formula; space group; method; density [g/cm³]
La2Y6Sc; P-6m2; DFT (r2SCAN); 4.67